Simulation summary

* monoclinic (P21/c) ZrO₂ where Y occupies 3.12% of the cation sites and F occupies 1.56% of the anion sites, stress-free, one quasi-random Zr31YO63F cell: PBEsol mean strain-clamped static permittivity, electronic plus ionic 20.4, minimum principal value of the static relative permittivity tensor at fixed strain 16.8, ε2^S (static, ε1^S ≤ ε2^S ≤ ε3^S, principal values) 21.3, largest principal low-frequency dielectric constant, clamped (fixed strain) 23.0
* monoclinic hafnia (P2₁/c), Hᵢ-Ba(Hf) pair, charge -3, C1 symmetry, local vibrational mode: the 2nd highest of 3: r2SCAN (remark: may depend on the cell's size and k-points) wave number within the harmonic approximation 1295 cm^-1, harmonic LVM frequency ω after D-for-H substitution at the defect 938 cm^-1
* B(OiPr)3 adsorbed on bare Cu(111), coverage 0.67 per nm², intact: rev-vdW-DF2 (remark: the same calculation in r2SCAN+rVV10 missed its lab check) adsorption energy E_ads (negative = exothermic) -0.79 eV
* the gas-phase dissociative electron attachment e⁻ + n-C5H12 → nPr + C2H5⁻, parent molecule: pentane: B2GP-PLYP-D3(BJ)//ωB97X-D3(BJ) (remark: not checked against measurements) 0 K thermochemical limit for the reaction 3.94 eV
* fluorine-passivated Si(100)-2×1 surface with one fluorine atom on each dimer atom, etch step (*O)2(*SiF)SiF + HF(g) → (*O)2SiF2 + *SiHF (HF breaking the Si-Si dimer bond; O inserted in two of its back bonds), 1.18 nm² cell: transition-state theory on HSE06-D3(BJ)//r2SCAN+rVV10 with a ωB97M-V cluster correction (remark: r2SCAN+rVV10 missed its lab check on barriers) log10 of the elementary-step rate per free surface site in s⁻¹ from the gas at p = 1 Torr and T = 25 °C -22.3, log10 of the elementary-step rate per free surface site in s⁻¹ from the gas at p = 1 Torr and T = 250 °C -11.5, log10 of the elementary-step rate per free surface site in s⁻¹ from the gas at p = 1 Torr and T = 600 °C -5.6, log10 of the rate constant in s⁻¹ for reaction from the adsorbed state at 25 °C -16.3, log10 of the rate constant in s⁻¹ for reaction from the adsorbed state at 250 °C -4.0
* non-crystalline SiO₂ with 4.1 surface OH groups per square nanometer, reaction O-[C5H13O2Si]* + HfCl4 → O-HfCl3* + [C5H13O2Si]Cl at a full inhibitor layer of trimethoxy(propyl)silane (bound by Si(nPr)(OMe)3 + H* → SiC5H13O2* + CH4O; 2.8 per nm²), 1.45 nm² cell, gas at 10 Pa: transition-state theory on optB88-vdW//r2SCAN+rVV10 (remark: not checked against measurements; one patch of a glass that a learned potential made; the slab has a lower form; with estimated vibrations) log10 k_fwd (k_fwd in s⁻¹, adsorbed reactant) at 250 °C -13.9
* the second transition state in the aqueous oxidation of the Si-Ge bond of Si(SiH3)2(OH)-GeH3 (a cluster model of SiGe) by peracetic acid, 3 further explicit waters, etchant at 1 mol/L, multistep oxidation; at this point: Ge-O forms, Si-Ge breaks and O-O breaks: ωB97M-V/SMD//B3LYP-D4 Si-Ge WBO (bond to leaving group) 0.77, IAO-derived charge of the silicon center 0.78 e, charge of the departing Ge atom in the intrinsic atomic orbital basis 0.15 e
* reaction Sc(NH₂)₃(g) + e⁻ → Sc(NH₂)₂(g) + NH₂⁺(g) + 2e⁻: B2GP-PLYP-D3(BJ)//ωB97X-D3(BJ) (remark: not checked against measurements) 0 K thermochemical limit for the reaction 15.45 eV